Calculated properties

- ordered In0.5Ga0.5P in R3m, no. 160, +2% biaxial strain parallel to (0001): vdW-DF-cx calculated electronic band gap 0.5 eV [experimental value: unstrained In0.5Ga0.5P (alloy, F-43m): band gap = 1.85 eV (direct)]